Calculated properties

crystal; space group; case; method; remark; defect formation energy at mid-gap [eV]
ordered Mg0.5Cd0.5Te; P-4m2, #115; point defect Mn_{Mg}, growth conditions most conducive to defect formation; r2SCAN+rVV10 with HSE06 band edges; further charges may be stable; 0.09
dibarium titanate; P21/c, #14; point defect O_{i}, growth conditions most conducive to defect formation; r2SCAN with HSE06 band edges; -; 0.70
InScF4; C2/c, #15; point defect O_{F}, 8f site at (0.21, 0.46, 0.69), most favorable growth conditions for the defect; r2SCAN with HSE06 band edges; -; 0.25
Ba3SrO4; Cmmm; K on Ba's site, site 2a at 0 0 0, in the growth that favours it most; r2SCAN with HSE06 band edges; further charges may be stable; -0.92
sodium hydrogen phosphoramidate; P63, #173; point defect N_{O}, equilibrated with the crystal's decomposition phases; r2SCAN with HSE06 band edges; -; 1.92
Zn2BaO3; Immm, #71; point defect H_{i}, growth conditions most conducive to defect formation; r2SCAN with HSE06 band edges; -; 0.63
Zn2SeS; R3m; interstitial Se, in the growth that favours it most; r2SCAN with HSE06 band edges; -; 2.33
BaPF7; P-1, #2; point defect Na_{Ba}, growth conditions most conducive to defect formation; r2SCAN with HSE06 band edges; further charges may be stable; -1.05
ordered MgGe0.5Si0.5N2; Pmn21, #31; point defect P_{Si}, growth conditions most conducive to defect formation; r2SCAN with HSE06 band edges; -; 0.61
monoclinic fergusonite lutetium orthoniobate; -; point defect Ni_{Nb}, growth conditions most conducive to defect formation; r2SCAN with HSE06 band edges; further charges may be stable; 1.60
bixbyite diindium trioxide; Ia-3, #206; point defect In_{i}, growth conditions most conducive to defect formation; r2SCAN with HSE06 band edges; further charges may be stable; -0.27
zirconium(IV) oxide; Pca21, #29; point defect Ta_{Zr}, growth conditions most conducive to defect formation; r2SCAN with HSE06 band edges; -; -1.11
ordered PbZr0.5Ti0.5O3; R3m, #160; point defect W_{Ti}, growth conditions most conducive to defect formation; r2SCAN with HSE06 band edges; -; -0.60
Mo2Zn3O9; P21/m, #11; point defect Nb_{Mo}, 2e site, x = 0.83, y = 0.25, z = 0.28, in the growth limit that most favours the defect; r2SCAN with HSE06 band edges; further charges may be stable; 1.12
Rb2Li2SiO4; P-1, No. 2; rubidium-on-lithium antisite, 2i site, fractional coordinates 0.2, 0.59, 0.42, growth regime where this defect forms most readily; r2SCAN with HSE06 band edges; -; 1.92
monoclinic copper germanium sulphide; Cc, #9; point defect Mn_{Cu}, Wyckoff 4a (0.0, 0.25, 0.5), at the chemical potential limit that most favors the defect; r2SCAN with HSE06 band edges; further charges may be stable; 0.59